amorphous InGaZnO4, Ga atom (with a share of the trapped electrons; neighbours O at 1.92, 1.97 and 1.98 Å; nearest metal Ga at 2.60 Å; 2.16 Å from the defect) at an O vacancy holding one H (charge -1; as H on metal; the missing O was bonded to 1 In, 1 Ga and 1 Zn; nearest metals Zn at 2.0 Å, In at 2.1 Å, Ga at 2.2 Å, Ga at 2.6 Å and Ga at 2.9 Å)
functional: HSE06 on r2SCAN geometries
remark: such values missed their lab check; a learned potential made the glass; it may ionize in a larger cell; metals trap two of the electrons, and in HSE06 such forms are almost never as stable as charge +1
⁷¹Ga QCC (C_Q): -27.6 MHz
EFG asymmetry parameter η: 0.67